Computed values

[r2SCAN meta-GGA] In5CoY in No. 123: reflectance R at λ = 589 nm = 64.12 %, n(589 nm) = 4.138, k (589 nm) = 4.442, n(193 nm) = 0.806, k (193 nm) = 2.294
[MS-PBEl] CsTiI3 in P63/mmc, -1% biaxial strain in the (10-10) plane: net magnetic moment μ = 0.40 μ_B/atom
[r2SCAN meta-GGA] CdAg2SiSSe3 in No. 8: minimum optical phonon frequency ω_min at the Γ point (imaginary modes negative) = 29.52 cm⁻¹
[DFT (PBEsol)] Co2ScC in No. 180, under 2.5 GPa pressure: computed VBM–CBM gap = 0.00 eV
[r2SCAN+rVV10] TaIr3Al2 in P4/mmm, at 5 GPa: density of states within about 0.2 eV of the Fermi energy = 0.250 states/eV per atom
[DFT (PBEsol)] Ag2HgGeO4 in C2: atomic volume = 14.4 Å³ per atom
[r2SCAN meta-GGA] AlWO4 in No. 71, under 20 GPa pressure (remark: doubtful: the cells may differ in a second way, such as a distortion that only some of them made, so their differences needn't come from the stated change): longest center-to-vertex distance in the W coordination polyhedron = 2.030 angstrom, dilatation ΔV/V = -7.373 %
[DFT (PBEsol)] ZnAlCo4Fe2 in No. 129: atomic volume = 11.0 Å³ per atom